Simulation summary

Compound, Space group, Theory, Calculated smallest direct gap [eV]
rhombohedral Cu₃AuS₂, #155, N12-SX, 2.237